Formula & Space group & Method & Average distance from Rh to its 14 nearest neighbors [angstrom] & Average distance from Co to its 14 nearest neighbors [angstrom] \\
\hline
Fe8CoRhPt2 & C2/m, No. 12 & DFT-r2SCAN & 2.744 & 2.716 \\